Computed values

Task: estimate the r2SCAN-D4//ωB97X-D3(BJ) result for the reaction FeI$_2$(CO)(g) + e⁻ → FeI(CO)⁺(g) + I(g) + 2e⁻ (remark: not checked against measurements; includes a large, rough spin-orbit shift).
Answer: thermodynamic energy threshold E$_{thr}$ at 0 K 10.53 eV

Task: estimate the B2GP-PLYP-D3(BJ)//ωB97X-D3(BJ) result for the dissociative attachment process e + CrO$_2$Cl → Cl + CrO$_2$⁻ in the gas phase (remark: not checked against measurements; the double hybrid and the other functionals disagree; spin-contaminated).
Answer: thermodynamic energy threshold E$_{thr}$ at 0 K -0.11 eV